1. amorphous Ge–Te–Se (18 at.% Ge, 66 at.% Te and 16 at.% Se): r²SCAN+rVV10 (remark: a learned potential made the glass; this method failed its lab check; its conductivities tend to be low) thermal conductivity (Allen-Feldman, 300 K) 0.123 W/(m K), α(300 K) 0.107 mm²/s
2. amorphous GeO2, electrons trapped by the film itself, mean over sites: DFT-HSE06 (remark: this method failed its lab check; a learned potential made the glass) U_eff (q = -1) -1.04 eV
3. amorphous SnZnMgOx (Sn:Zn:Mg = 39:35:26): r²SCAN with HSE06's shift (remark: a learned potential made the glass) n at 633 nm 1.988
4. amorphous ZrAlO (atomic ratio Zr:Al:O = 18.2:18.2:63.6), C dopant on an O site, site-mean value, EF = 0 eV relative to the VBM, reservoirs graphite and molecular O₂: DFT-r2SCAN (remark: the same calculation in HSE06 failed its lab check; a learned potential made the glass) ΔEf (charge state +2) 3.88 eV, ΔEf (charge state +1) 5.88 eV, ΔEf (charge state 0) 8.20 eV, ΔEf (charge state -1) 10.82 eV, ΔEf (charge state -2) 13.52 eV
5. amorphous Ge19In11Se70: r²SCAN+rVV10 (remark: a learned potential made the glass; this method failed its lab check; its conductivities tend to be low) AF thermal conductivity at 600 K 0.148 W/(m K)
6. amorphous YHfZrOx (Y:Hf:Zr = 39:31:30): r²SCAN+rVV10 (remark: a learned potential made the glass; this method failed its lab check; its conductivities tend to be low) thermal conductivity (Allen-Feldman, 300 K) 0.926 W/(m K), α(300 K) 0.372 mm²/s
7. amorphous Ge36As18Te46: r²SCAN with HSE06's shift (remark: a learned potential made the glass; this method failed a lab check: Tauc gap, between like materials) calculated Tauc optical gap 0.521 eV
8. amorphous Hf54Zr46 oxynitride with 33% N: r²SCAN+rVV10 (remark: a learned potential made the glass; this method failed its lab check; its conductivities tend to be low) AF thermal conductivity at 600 K 0.995 W/(m K)
9. amorphous HfTaZrPbOx (Hf:Ta:Zr:Pb = 61:17:17:5): r²SCAN+rVV10 (remark: a learned potential made the glass) ⟨Z*⟩ of Hf 5.04 e, ⟨Z*⟩ of O -2.52 e, ⟨Z*⟩ of Pb 3.17 e, ⟨Z*⟩ of Ta 5.95 e, ⟨Z*⟩ of Zr 5.19 e
10. amorphous Si₀.₈₅₃C₀.₁₄₇:H (25 at.% H, 2.160 g/cm3): r²SCAN+rVV10 (remark: a learned potential made the glass; the alloy has partly unmixed) harmonic specific heat at 100 K 0.308 J/g·K, harmonic specific heat at 150 K 0.485 J/g·K, harmonic specific heat at 200 K 0.626 J/g·K, harmonic specific heat at 250 K 0.733 J/g·K, harmonic specific heat at 300 K 0.813 J/g·K, harmonic specific heat at 400 K 0.924 J/g·K
11. amorphous Si37Te63: DFT-r2SCAN (remark: a learned potential made the glass) zero-frequency dielectric constant 11.663
12. amorphous tin silicon oxide (Sn₀.₇₆Si₀.₂₄O₂): r²SCAN+rVV10 (remark: a learned potential made the glass; this method failed its lab check; its conductivities tend to be low) thermal conductivity (Allen-Feldman, 300 K) 0.668 W/(m K), α(300 K) 0.297 mm²/s
13. amorphous In61Ga26Sn13 oxide: r²SCAN+rVV10 (remark: a learned potential made the glass; this method failed its lab check; its conductivities tend to be low) AF thermal conductivity at 600 K 0.884 W/(m K)
14. amorphous Si3N4, Lu on Si's site, mean over sites: DFT-HSE06 (remark: this method missed its lab check in oxides; a learned potential made the glass; only 3 of 6 sites gave a value) ε_vert(0→-1) − E_VBM 1.30 eV, vertical trap depth below the conduction band edge for q = 0 → -1 2.77 eV
15. amorphous Si58Al17Ge13Y12 oxide: r²SCAN with HSE06's shift (remark: a learned potential made the glass) calculated Tauc optical gap 6.033 eV, n at 633 nm 1.575
16. amorphous LaTiOx (La:Ti = 61:39): r²SCAN+rVV10 (remark: a learned potential made the glass; this method failed its lab check; its conductivities tend to be low) AF thermal conductivity at 600 K 0.893 W/(m K)